In5As3S3 [No. 25] | r²SCAN with spin-orbit coupling | r²SCAN single-axis weight of the spin polarisation at the bottom of the conduction band: 99 % | spin splitting at the bottom of the conduction band with the r2SCAN meta-GGA: 0.000 meV | r2SCAN share of the spin texture along one axis near the VBM: 100 % | VBM spin splitting (r2SCAN): 0.000 meV | r²SCAN conduction-band-edge Rashba constant: 0.09 eV Å
CoTaO4 [No. 109] | DFT-r2SCAN (remark: without LO-TO splitting) | highest phonon wavenumber at q = 0 (without LO–TO splitting): 867 cm-1
PmErCl6 [No. 174] | PBEsol, Reuss's bound at 300 K | BR (300 K, PBEsol): 33 GPa
Li2MgSnTe4 [No. 82] | r²SCAN+rVV10 | ΔHf: -0.8 eV atom⁻¹
orthorhombic calcium fluoride | DFT-HSE06 | net magnetic moment μ: 0.0 Bohr magnetons per atom
TaMoSe2S2 [No. 187] | DFT-r2SCAN | cell volume per atom: 21 Å³ per atom
tellurium tetrachloride [No. 43] | r²SCAN+rVV10 | ΔHf: -0.8 eV atom⁻¹ [observed: TeCl4 (C2/c): formation enthalpy -77.2 kcal/mol (298 K)]
ErOCl [No. 166] | r²SCAN+rVV10 | D_calc: 6.55 g/cc | decomposition energy (negative if stable): -113 meV atom⁻¹
PtCu4Zn2 [No. 71] | DFT-r2SCAN | D_calc: 10.92 g/cc | decomposition energy (negative if stable): 28 meV atom⁻¹ | atomization energy per atom: 3.66 eV atom⁻¹ | density of states at the Fermi level: 0.27 per eV per atom
CrSb2S4Br [C2/m] | r²SCAN+rVV10 | hole effective mass in the heaviest direction: 3.12 m_e | splitting between the top two valence bands at the VBM: 0.35 eV | smallest splitting between the lowest and next conduction bands near the conduction band minimum: 0.23 eV | minimum splitting between the top two valence bands near the VBM: 0.20 eV
BaAg2GeSe4 [I222] | r²SCAN+rVV10 with independent particles and HSE06's gap, where absorption reaches 1 per μm (remark: 1.32 eV above the gap) | E(α = 1 μm⁻¹): 2.24 eV
HoZn [No. 221] | DFT-r2SCAN (remark: 4f moments left out) | net magnetic moment μ: 0.0 Bohr magnetons per atom [observed: saturation moment per atom 4.22 μB (CsCl-structure, 4.2 K)]
Ni2HfTe2 [No. 164] | DFT-PBE | cell volume per atom: 24 Å³ per atom
CsSn2Ta3O10 [Amm2] | DFT-PBE | ΔHf: -2.4 eV atom⁻¹
barium antimonate [No. 162] | DFT-HSE06 | ΔHf: -1.9 eV atom⁻¹
BaIn2 [No. 191] | DFT-r2SCAN | D_calc: 5.60 g/cc | decomposition energy (negative if stable): 58 meV atom⁻¹ | atomization energy per atom: 2.88 eV atom⁻¹ | density of states at the Fermi level: 0.55 per eV per atom
Y3AlBr3 [No. 221] | r²SCAN+rVV10 | cell volume per atom: 28 Å³ per atom
TiO(SeO4) [No. 62] | an independent-particle absorption spectrum (r²SCAN, shifted to HSE06's gap) | birefringence Δn at 589 nm: 0.201 | refractive index at 589 nm: 1.96 | calculated absorption onset relative to the band gap: 0.00 eV
PbSnSe2 [No. 166] | DFT-HSE06 | calculated Eg^dir: 0.13 eV
barium metaphosphate [No. 33] | DFT-r2SCAN | calculated bandgap energy: 6.2 eV
ordered K1.5Na0.5NiSe2 [No. 25] | r²SCAN, of the electrons alone, at long wavelengths | refractive index anisotropy (Δn): 1.006 | refractive index n: 2.455
Li5CuN2 [No. 191] | DFT-r2SCAN | cell volume per atom: 11 Å³ per atom
La2YAl [No. 123] | DFT-r2SCAN | ΔHf: -0.2 eV atom⁻¹
NaThMnH6 [No. 216] | DFT-r2SCAN | cell volume per atom: 9 Å³ per atom